DFT results

| Formula | Space group | Method | Result | expt. |
|---|---|---|---|---|
| orthorhombic PbGeS₃ | No. 62 | DFT-r2SCAN | density ρ 5.65 g cm⁻³; E_hull (compound itself excluded from the hull) 146 meV atom⁻¹; cohesive energy (E_coh) 3.51 eV/atom | PbGeS3 (monoclinic, P21/c): density = 5.05 g/cm³ |
| beta-sodium disulfide | No. 194 | r²SCAN+rVV10 | density ρ 2.14 g cm⁻³; E_hull (compound itself excluded from the hull) -17 meV atom⁻¹ | density = 2.05 g/cm³ (β, Li2O2 type) |
| trigonal LaMg₂P₂ | No. 164 | DFT-PBE | density ρ 3.70 g cm⁻³; E_hull (compound itself excluded from the hull) -25 meV atom⁻¹; cohesive energy (E_coh) 3.85 eV/atom; DOS at E_F 0.35 per eV per atom | - |
| trigonal Na₃H₃Se₂S | No. 156 | r²SCAN+rVV10 | density ρ 2.68 g cm⁻³; E_hull (compound itself excluded from the hull) 4 meV atom⁻¹; cohesive energy (E_coh) 2.84 eV/atom | - |
| orthorhombic LaRu | No. 62 | DFT-r2SCAN | density ρ 7.77 g cm⁻³; E_hull (compound itself excluded from the hull) 77 meV atom⁻¹; cohesive energy (E_coh) 5.28 eV/atom; DOS at E_F 0.52 per eV per atom | - |
| tetragonal NaScTe₂ | No. 141 | DFT-r2SCAN | density ρ 4.73 g cm⁻³; E_hull (compound itself excluded from the hull) 84 meV atom⁻¹; cohesive energy (E_coh) 3.74 eV/atom | - |
| rhombohedral MgPb₂As₂ | No. 166 | r²SCAN+rVV10 | density ρ 7.46 g cm⁻³; E_hull (compound itself excluded from the hull) 46 meV atom⁻¹; cohesive energy (E_coh) 3.11 eV/atom; DOS at E_F 0.16 per eV per atom | - |
| Li7Ge2 | P-3m1 | DFT-r2SCAN | density ρ 2.37 g cm⁻³; E_hull (compound itself excluded from the hull) 10 meV atom⁻¹; cohesive energy (E_coh) 2.44 eV/atom; DOS at E_F 0.23 per eV per atom | Li7Ge2 (Cmmm): density = 2.25 g/cm³ |